1. MgAu6Zn5 (space group No. 12), neutral Zn-site vacancy (site 3 of 3), 24-atom supercell, referenced to the pure elements: r2SCAN+D3(BJ) E_form 0.7 eV
2. Ba2ZrS2Te2 (space group No. 139), neutral He in an interstitial position, supercell of 35 atoms: HSE greatest distance moved by any host atom 0.104 Å
3. MgLa2 (001) (space group No. 63), 11.4 Å thin film: r²SCAN (remark: doubtful: the cells may differ in a second way, such as a distortion that only some of them made, so their differences needn't come from the stated change) vacuum work function 3.2 eV
4. Zr4Co3NiSi4 (space group No. 6): r²SCAN calculated density 6.718 g/cc, average nearest-neighbor distance 2.459 Å, a 6.464 Å, length of lattice vector b 3.822 Å, unit-cell edge length c 7.131 Å, angle between the a and c axes of the conventional cell 90.17 °
5. Au2Cu3Zn3 (space group No. 47), Ni dopant on a Cu site (next to 4 Au, 4 Cu and 4 Zn), 1/12 substitution: r²SCAN electronic density of states near the Fermi level (within about 0.4 eV) 0.293 states/eV per atom
6. LaPd7As2 (100) (space group No. 139), 8.3 Å thin film: r²SCAN average nearest-neighbor distance 2.565 Å, film thickness (nucleus to nucleus) 6.725 Å, minimum interatomic distance 2.452 Å
7. CaAl2Si2-type BaMg2As2 (11-20), 11.2 Å thin film: HSE electron affinity 2.7 eV
8. MnIrCl6 (space group C2), sheet, 2 layers: LDA vacuum work function 6.3 eV
9. ScPtSn (11-20) (space group No. 186), 9.0 Å thin film: r²SCAN average nearest-neighbor distance 2.637 Å, film thickness (nucleus to nucleus) 7.363 Å, minimum interatomic distance 2.561 Å
10. BaBi2F12 (space group No. 2), 2D sheet, 1L nanosheet: rVV10 average electron effective mass 1.22 m_e
11. Zr6AuAg (space group No. 200), Ni dopant on an Ag site, 1/4 substitution: GGA-PBEsol ΔE_sub 0.0 eV
12. Ti2VO5 (space group C2/c), Hf substituting for Ti, 1 in 8: HSE (remark: doubtful: it includes the strain energy of another functional's geometry) ΔE_sub -0.8 eV